Q: What does HSE06 give for Ti on the Cr site (TiCr) in C11b Cr2Al (on 1 of 18 sublattice sites)?
A: The substitution energy E_sub is -0.9 eV.

Task: estimate the HSE06 result for SiO2 (#182).
Answer: calculated maximum bandgap in the neighbourhood of the Fermi energy 7.342 eV and calculated HOMO-LUMO energy gap ΔE_HL 7.342 eV
In experiments on SiO2 (phase not stated), the band gap is 9.0 eV (300 K).